Computed values

Calculations on the initial uptake of tetrakis(dimethylamido)hafnium after the inhibitor trimethylamine (100 Pa; a full layer wherever it stays) on clean W(110) compared with amorphous HfO2 with an OH density of 6.7 nm⁻² (precursor at 10 Pa) with transition-state theory on rev-vdW-DF2//r2SCAN+rVV10 (no better than guessing on published processes) (remark: this method missed its lab check on sticking probabilities; first steps on ideal surfaces, not a film's selectivity; one patch of a glass that a learned potential made; this approach missed its lab check on selectivity; uptake on W(110) may be too high) yield a log10 of the uptake rate on W(110) over that on HfO2 (150 °C) of -15.2, a log10 of the uptake rate on W(110) over that on HfO2 (250 °C) of -14.4 and a log10 of the uptake rate on W(110) over that on HfO2 (350 °C) of -13.6.